Simulation summary

Formula, Symmetry, Case, Theory, Remark, Result
adsorbate-free Mo(110), -, "surface Mo atom (bonded to 10 Mo, and to 2 C and Mo of the adsorbate; 0.2 Å above the adsorbate-free surface's top heavy atom; one of 3 alike) beside intact adsorbed Mo(C6H6)2, surface coverage 0.89 nm⁻²", PBEsol ΔSCF on r²SCAN+rVV10 geometries, "its lab check passed, but had no case like this; partly dissociated, with a bond stretched by over 18%", "Mo 3d5/2 binding energy (referenced to the Fermi level, calibrated to one measured line) 227.97 eV; Mo 3d5/2 core-level shift with respect to the substrate line 0.08 eV"
CuCl2 bulk phase, C2/m, etch reaction CuCl2(s) + 2 Htfac(g) → Cu(tfac)2(g) + 2 HCl(g) (tfac = trifluoroacetylacetonate), rev-vdW-DF2//r²SCAN+rVV10, only r2SCAN+rVV10 has a lab check's verdict, "overall reaction energy, normalized per atom removed 1.41 eV"
zinc-blende CdTe, -, Cl_i defect, r²SCAN+rVV10 with HSE06 band edges, "a lower state may be missing; spin-orbit coupling matters here, and is left out", (-1/+1) charge transition level above the VBM 0.62 eV; (-1/+1) charge transition level below the CBM 0.95 eV
reaction SiH3CH3* → CH3* + SiH3* on Si-terminated NiSi2(111) precovered with 5.2 CH2CHCH2 per nm², -, simulation cell of 1.15 nm² in the surface plane, harmonic transition-state theory on r²SCAN+rVV10//rev-vdW-DF2, "the same calculation in rev-vdW-DF2 missed its lab check on clean surfaces' barriers; the surface itself rearranges; the layer has a lower arrangement that the search missed; the barrier may be too high, as the path starts above the reactants' lowest state; the layer rearranges into a higher form than its reference, and a lower one may exist; the search may have missed a lower arrangement of the layer", "200 °C forward rate constant, log10(k/s⁻¹) -23.7; 300 °C forward rate constant, log10(k/s⁻¹) -17.8; 400 °C forward rate constant, log10(k/s⁻¹) -13.6; log10 of the reverse rate constant in s⁻¹ at 300 °C, per site at unit coverages -16.4"